[PET-OMat-S (machine-learned potential)] ZrTaC2 (P4/mmm): volume per atom = 12.0 A^3/atom
[PBE0@PBE] BAl2As2Sb (I-4m2): computed bandgap energy = 1.61 eV
[rev-vdW-DF2] antiperovskite InSc3C (Pm-3m): volume per atom = 18.5 A^3/atom
[GGA-PBEsol] Ru2AlSi (P4/mmm), 1 + 1 superlattice: resistivity ρ at 300 K = 6.7 micro-ohm cm